Formula, Space group, experiment, Method, Rigidity modulus [GPa], Modulus of elasticity in tension [GPa], Poisson's coefficient ν, Theoretical density [g/cm^3], Bulk modulus −V(∂P/∂V) [GPa], Elastic anisotropy index Aᵁ
ZnCdO2, P21, -, r2SCAN meta-GGA, 23.6, 65.1, 0.38, 6.96, 49.2, 23
AlLa2Si3, Imm2, -, r2SCAN meta-GGA, 50.1, 124, 0.24, 4.80, 77.5, 0.38
MgBa3Te2O9, P-3m1, -, r2SCAN meta-GGA, 72.0, 181, 0.26, 6.44, 123, 0.17
Ru3NiP8, P2/m, -, r2SCAN meta-GGA, 123, 301, 0.23, 5.87, 179, 0.75
Ti2C, R-3m, -, r2SCAN meta-GGA, 69.2, 179, 0.29, 4.52, 140, 3.4
Bi2Y6SbTe3, C2/m, -, r2SCAN+rVV10, 37.0, 93.2, 0.26, 6.76, 64.2, 1.6
NiP4O12, C2/c, -, r2SCAN+U, 27.1, 66.2, 0.22, 2.92, 33.5, 1.9
SnLi2S3, C2/c, "density 3.507 g/cm³ (monoclinic, X-ray density)", r2SCAN meta-GGA, 33.2, 80.2, 0.21, 3.47, 45.4, 0.31
Zn4Cu4Pd, I4/mmm, -, r2SCAN meta-GGA, 41.4, 113, 0.37, 9.00, 141, 3.3
Ag3Y3Ge2Si, P-62m, -, r2SCAN meta-GGA, 58.8, 145, 0.24, 6.91, 92.4, 0.07
RbNpS2O8, P21/c, -, r2SCAN meta-GGA, 16.4, 42.0, 0.28, 4.94, 29.7, 1.2
Ga3Rh4MgY2, P-4m2, -, r2SCAN meta-GGA, 23.1, 65.3, 0.41, 7.59, 123, 0.94